| Compound | Space group | Case | Theory | Result |
|---|---|---|---|---|
| (100) PdMnYSi2 surface | I-4m2, No. 119 | 4.0 Å thick | DFT-PBEsol | magnetic moment per atom 0.68 μB/atom |
| ZrHf5C6 | P-3m1, No. 164 | - | DFT-HSE06 | DOS near E_F (about ±0.4 eV) 0.101 states/eV per atom |